Calculated properties

compound, space group, case, method, remark, A_dip(¹⁸¹Ta) (A∥ = A_iso + 2A_dip) [MHz]
monoclinic HfO2, P21/c, "Ta on Hf's site next to Zr on Hf's site, charge 0, spin 1/2, about C1 symmetry, nucleus: Ta with 7 O at 2.01 to 2.23 Å, part of the defect and with the most spin", DFT-HSE06, "transition-metal guests' couplings missed their lab check; the orbital term is left out, and may be large; the isotropic part lacks core polarization; in a test radical the isotropic part was over 25% off the all-electron value", 82.5